Simulation summary

* W3MoSi8 in #71, (0 1 0)-oriented surface, 7.9 Å thick: PBE work function φ 4.50 eV
* TiRuNiAl in #99, (1 1 0)-oriented surface, 8.7 Å thick: PBE work function φ 4.50 eV